{"compound": "Ag2BiCuTe4", "space_group": "I-42m", "method": "r2SCAN+rVV10", "formation enthalpy [eV atom⁻¹]": -0.02}
{"compound": "cesium tellurate (Cs2TeO4)", "space_group": "Pnma, orthorhombic", "method": "r2SCAN+rVV10", "shear modulus G [GPa]": 10, "E [GPa]": 27}
{"compound": "NbNiP", "space_group": "Pnma, orthorhombic", "method": "r2SCAN+rVV10", "bulk modulus K [GPa]": 240}
{"compound": "bismuth selenide (Bi2Se3)", "space_group": "R-3m, rhombohedral", "system": "temperature: 300, mass of: Se, mass: 127.6", "method": "Boltzmann equation in r2SCAN+rVV10, with Se's mass set to 127.6", "directionally averaged κL at 300 K from the r2SCAN phonon BTE with one element's mass altered [W/mK]": 1.90, "lattice thermal conductivity along the most conductive direction at 300 K (BTE, r2SCAN, atomic mass of one element changed) [W/mK]": 2.51, "lattice thermal conductivity along the least conductive direction at 300 K (BTE, r2SCAN, one element's atomic mass modified) [W/mK]": 0.69, "lattice thermal conductivity anisotropy κ_max/κ_min at 300 K with one element's mass changed (BTE, r2SCAN)": 3.64, "direction-averaged κL at 300 K without isotope scattering (r2SCAN phonon BTE, modified atomic mass for one element) [W/mK]": 1.91, "r²SCAN BTE mode-averaged phonon linewidth normalized by frequency at 300 K with mass substitution on one element [%]": 2.70}